Relaxed structures from a DFT study of a free-standing 0.56 nm diameter [111] nanowire of OsSi (Pm-3m); 10 atoms per repeat

They can include metastable forms, forms that only their symmetry keeps from distorting, and reference structures, such as a clean host or a free molecule. Many lattices were held, and may come from another functional.

A wire (5 Os and 5 Si atoms), relaxed in PBEsol:
10
Lattice="5.0916 0 0 0 16.1 0 0 -8.05 13.943" pbc="T F F"
Si 2.371 3.954 5.845
Os 4.985 3.978 6.114
Si 1.039 1.75 6.198
Si 4.332 6.351 6.24
Os 3.538 1.918 6.291
Os 1.711 6.131 6.304
Os 1.816 3.029 8.115
Os 3.276 5.08 8.055
Si 0.608 5.227 8.243
Si 4.417 2.833 8.308

A wire (5 Os and 5 Si atoms), relaxed in PBEsol:
10
Lattice="5.0916 0 0 0 16.1 0 0 -8.05 13.943" pbc="T F F"
Si 2.548 4.025 5.89
Os 0.002 4.026 6.12
Si 1.048 1.783 6.158
Si 4.039 6.266 6.157
Os 3.568 1.929 6.29
Os 1.522 6.12 6.29
Os 1.826 2.991 8.101
Os 3.265 5.058 8.101
Si 4.46 2.832 8.303
Si 0.633 5.218 8.304

A wire (5 Os and 5 Si atoms), relaxed in r2SCAN:
10
Lattice="5.0916 0 0 0 16.1 0 0 -8.05 13.943" pbc="T F F"
Si 2.19 3.841 5.73
Os 4.849 4.044 6.02
Si 0.762 1.758 6.285
Os 3.336 1.903 6.331
Os 1.956 6.045 6.267
Si 4.544 6.424 6.395
Os 1.834 3.032 8.136
Si 4.47 2.892 8.2
Os 3.394 5.076 8.163
Si 0.758 5.235 8.188

A wire (5 Os and 5 Si atoms, net moment 2.4 μB), relaxed in r2SCAN:
10
Lattice="5.0916 0 0 0 16.1 0 0 -8.05 13.943" pbc="T F F"
Si 2.082 3.826 5.443
Os 4.75 4.073 5.944
Si 0.697 1.857 6.328
Os 1.963 5.935 6.292
Os 3.214 1.991 6.381
Si 4.604 6.431 6.436
Si 4.554 2.967 8.228
Si 0.826 5.133 8.189
Os 3.458 5.103 8.193
Os 1.944 2.934 8.282
